Simulation summary

Compound; Symmetry; Theory; Remark; ΔH_f [eV atom⁻¹]; experiment
2H-GaSb; -; PBEsol+D4; -; -0.07; GaSb (zincblende, F-43m): formation enthalpy -0.227 eV/atom (300 K)
NiAs-type MoN; -; PBE+rVV10L; doubtful: it includes the strain energy of another functional's geometry; -0.52; MoN (phase not stated): formation enthalpy -70 kJ/mol
NbVO4; No. 119; SCAN; doubtful: it includes the strain energy of another functional's geometry; -2.84; -
ZnCdSSe; No. 156; DFT (PBEsol); -; -0.65; -
Zn4SnO5; No. 44; DFT (PBEsol); -; -1.35; -
InNbTe4; Imma; r2SCAN meta-GGA; -; -0.34; -
InScH2F2; No. 160; revTPSS; doubtful: it includes the strain energy of another functional's geometry; -1.47; -
Sn2GaNbO6; P4/mmm; DFT (PBE); -; -1.77; -